{"formula": "Ti4C3", "sg": "C2/m", "xc": "r2SCAN", "d_avg (Ti site to first-shell neighbours) [Å]": 2.145}